First-principles data

HfSn2O6 in P2_1/c, monoclinic was studied in r2SCAN+rVV10, where its average volume per atom equals 11.9 A^3/atom.

Within r2SCAN, Cu7O4(AsO4)2 in P-1, triclinic is found to have an average volume per atom of 10.8 A^3/atom.

Al2TeS4 in I4/m was studied in r2SCAN+rVV10, where its average volume per atom equals 23.0 A^3/atom.

Within r2SCAN+U, Li12MnO7 in C2, monoclinic is found to have an average volume per atom of 8.7 A^3/atom.